First-principles data

We ran RPBE + defect scattering theory on Br_Cu in copper (space group Fm-3m) and found that its residual resistivity in the dilute limit is 9.32 μΩ cm per at.%.

We ran transition-state theory on optB88-vdW//r2SCAN+rVV10 on the reaction O-H* + Mo(MeCp)(CO)2(NO) → O-Mo(CO)2(NO)* + MeCpH (Mo(MeCp)(CO)2(NO) = dicarbonyl(methylcyclopentadienyl)(nitrosyl)molybdenum) on m-ZrO2(-111) hydroxylated with 4.5 bridging OH nm⁻² (1.33 nm² periodic slab, gas held at 10 Pa) (remark: r2SCAN+rVV10 missed its lab check on sticking probabilities; with estimated vibrations) and found that its log10 of the net rate per site in s⁻¹, ignoring competing reactions (150 °C) is -0.2, its log10 of the net rate per site in s⁻¹, ignoring competing reactions (250 °C) is -0.5, its log10 of the net rate per site in s⁻¹, ignoring competing reactions (350 °C) is -0.7 and its log10 of the net rate per site in s⁻¹, ignoring competing reactions (450 °C) is -0.8.